First-principles data

PET-MAD-S 1.6 (machine-learned potential) predicts that AlGa4BP6 (P3m1) has a volume of 18.8 Å³/atom.
HSE06+D3(BJ) gives SbAsP2 (Cm) (remark: doubtful: it relaxed to a cell whose proportions differ from the given one's by over 8%) a calculated band gap of 0.00 eV.
PBEsol+DMFT predicts that RhIr (Pmmn) has a largest lasting moment of a d shell in the paramagnet of 0.096 μB, a largest instantaneous moment of a d shell of 1.292 μB and a mass enhancement of the quasiparticles of 1.108.
r²SCAN gives Y2SiTe (I41/amd) an energy of formation of -1.27 eV/atom.
MACE-MPA-0 (machine-learned potential) predicts that In2Ga2BN5 (Imm2) (remark: without LO-TO splitting) has a top optical phonon of 885 cm-1.
PET-MAD-S 1.6 (machine-learned potential) predicts that Cd4Se3Te (R-3m) has an energy of formation of -0.59 eV/atom.
r²SCAN+SOC predicts that Pt5Ge (P-1) has a volume of 15.3 Å³/atom.
r²SCAN predicts that NbMoAl (Imma) has a density of 7.283 g/cm³, a mean distance to the nearest neighbour of 2.714 Å, a lattice constant a of 5.070 Å, a lattice constant b of 5.241 Å, a lattice constant c of 7.409 Å and a mean distance from the Mo site to its 6 nearest neighbours of 2.577 Å.